First-principles data

Ti2Ge(201) surface in No. 62 by r2SCAN => work function 3.79 eV
AuAgBa4O6 in No. 63 by r2SCAN => energy of formation -2.09 eV per atom